DFT results

According to HSE06, Se on N's site in beta-Si3N4 [P63/m] (charge +2, spin 1/2, on the N site with 3 Si at a mean 1.73 Å, about C3h symmetry, nucleus: Se with 3 Si at 2.25 Å, part of the defect and with the most spin) (remark: the isotropic part lacks core polarization; in a test radical the isotropic part was over 25% off the all-electron value) has a ⁷⁷Se isotropic hyperfine constant a_iso of 148 MHz and a ⁷⁷Se anisotropic HFCC A_dip (A∥ = A_iso + 2A_dip) of 332 MHz.